Σ57 (227)[1-10] symmetric tilt grain boundary in fcc Cu by r2SCAN (remark: this method missed its lab check; a lower structure may exist) -> interfacial energy of the grain boundary 0.643 J/m^2, excess volume per unit area 0.19 Å
fcc Ir bicrystal boundary of asymmetric tilt type, 19.1° about [111], plane pair (-1 5 -4)/(-1 2 -1) by r2SCAN (remark: not checked against measurements) -> interfacial energy of the grain boundary 1.98 J/m^2